First-principles data

1. ordered Hf₀.₇₅Ti₀.₂₅N (Pm3̄m), Nb_Ti, on 1 of 4 sublattice sites: LDA (remark: doubtful: it includes the strain energy of another functional's geometry) substitutional energy 1.39 eV
2. GaTe, sheet: PET-OMat-S (machine-learned potential) formation enthalpy -0.37 eV atom⁻¹
3. LuFe₂ (Fd3̄m), Zn_Fe, on 1 of 16 sublattice sites: GGA-PBE (remark: doubtful: it includes the strain energy of another functional's geometry) substitutional energy -0.10 eV
4. MnO, (001) slab, thickness ~11 Å, Co replacing the outermost Mn atoms: GGA-PBEsol electron work function 3.97 eV
5. ordered Ga₀.₅Al₀.₅N (100) surface (Pmn2₁), 6.3 Å thick: HSE06@PBE ionisation energy 6.74 eV
6. BiSb₃S₃Te₃, freestanding sheet: LAK (remark: doubtful) E_vac − E_CBM 4.40 eV
7. ordered Mg₀.₅Zn₀.₅GeO₃ (R3), Al_Ge (site 1 of 2), on 1 of 8 sublattice sites: LDA unit cell dimension a 4.922 Å, unit cell dimension c 13.59 Å, average distance from the dopant site to its 6 nearest neighbors 1.902 Å, volume change per atom -0.594 %
8. Mo₂N (112̄0) surface (R3̄m), 7.3 Å thick: GGA-PBE avg. NN distance rNN 2.055 Å, slab thickness d between the centres of the outermost atoms 6.229 Å, minimum distance between any two atoms 1.950 Å
9. ordered Mg₀.₂₅Cd₀.₇₅O (Cmc2₁): r²SCAN formation enthalpy -1.61 eV atom⁻¹
10. ErTlSeTe (R3m): GGA-PBE calculated band gap 0.00 eV
11. ordered Hf₀.₅Ti₁.₅N (Pmn2₁): r²SCAN formation enthalpy -1.45 eV atom⁻¹
12. Si₃H, freestanding sheet: GGA-PBEsol unit cell dimension a 3.841 Å, thickness t measured between outermost atomic centres 10.04 Å
13. LaYO₃ (P3m1), v_O× (12-fold site), periodic cell with 30 atoms: GGA-PBE average outward movement of the atoms coordinating the defect site 0.024 Å, largest displacement magnitude among host-lattice atoms 0.090 Å
14. InGaZnO₄ (112̄0) surface (R3m), 8.2 Å thick: LDA avg. NN distance rNN 1.927 Å, slab thickness d between the centres of the outermost atoms 6.768 Å, minimum distance between any two atoms 1.834 Å
15. 1T-SnSe₂ (P3̄m1), freestanding sheet, 2 monolayers: PBE+D3(BJ) ionisation energy 5.93 eV
16. Sc₂O₃ (100) surface (C2/m), 11.3 Å thick: r²SCAN E_vac − E_CBM 2.53 eV
17. HfSTe (P3m1): PBE+D3(BJ) DOS near EF (about ±0.2 eV) 0.222 states/eV per atom, average vF 3.880 10⁵ m/s
18. MgZnS2 (R3m), (11-20) surface, 3.9 Å film: GGA-PBE ionisation energy 6.39 eV
19. Ni2TlS2 (I4/mmm), (100) surface, 3.7 Å film: r²SCAN (remark: doubtful: it includes the strain energy of another functional's geometry) E_surf 0.38 J/m2
20. TaTi (Pm-3m), (110) surface, 9.3 Å film: GGA-PBE E_surf 1.89 J/m2
21. Ti₃HfCN₃ (R3m), Ti_Hf×, vs. pure elements, 32 atoms/cell: PW91 (remark: doubtful: it includes the strain energy of another functional's geometry) ΔEf -0.22 eV
22. YLuSiGeO₇ (P1): r²SCAN energy of mixing ΔE_mix (reference states: YLuGe₂O₇ and YLuSi₂O₇, both in space group C2) 6.463 meV atom⁻¹
23. ScTaMnCo (P4mm): GGA-PBE DOS near EF (about ±0.2 eV) 0.445 states/eV per atom, average vF 2.774 10⁵ m/s
24. ordered Hf₀.₂₅Zr₀.₇₅O₂ (I4̄2m), v_O× (next to 1 Hf and 1 Zr), periodic cell with 24 atoms: GGA-PBE largest displacement magnitude among host-lattice atoms 0.219 Å
25. Ti₂CSi (Pmm2), v_Si×, +0.8% biaxial strain in the (001) plane of the ordered structure, 32-atom supercell: GGA-PBEsol average outward movement of the atoms coordinating the defect site 0.044 Å, largest displacement magnitude among host-lattice atoms 0.150 Å
26. rhombohedral perovskite LaCuO₃ (112̄0) surface, 8.2 Å thick: GGA-PBEsol avg. NN distance rNN 1.972 Å, slab thickness d between the centres of the outermost atoms 7.568 Å, minimum distance between any two atoms 1.834 Å
27. hexagonal Na₃Bi (0001) surface (P6₃/mmc), 14.4 Å thick: LDA E_vac − E_CBM 2.90 eV
28. FeAs₄ (001) surface (C2/c), 20.7 Å thick: GGA-PBEsol (remark: doubtful) E_surf 0.71 J/m2
29. Pt₂Ga₃ (P3̄m1): GGA-PBEsol unit cell dimension a 4.225 Å, unit cell dimension c 5.260 Å [observed: a = 4.22, c = 5.17 Å (D5_13)]
30. ordered Hf₀.₂₅Zr₀.₂₅Ti₀.₅W₂ (P3m1), W_Ti× (next to 3 Ti, 12 W and 1 Zr), vs. pure elements, 36 atoms/cell: SevenNet-0 (machine-learned potential) ΔEf 0.96 eV
31. ordered Ga₀.₃₇₅Al₀.₆₂₅P₀.₅Sb₀.₅ (R3m), v_Al× (site 3 of 5), vs. pure elements, 48 atoms/cell: GGA-PBE ΔEf 2.63 eV
32. ScInAlGaO₆ (R3): MACE-MPA-0 (machine-learned potential) G_VRH 81.44 GPa, Hill-averaged Young's modulus 210.1 GPa, stiffness matrix element C11 322.4 GPa, stiffness matrix element C12 150.1 GPa, stiffness matrix element C13 91.23 GPa, stiffness matrix element C33 231.5 GPa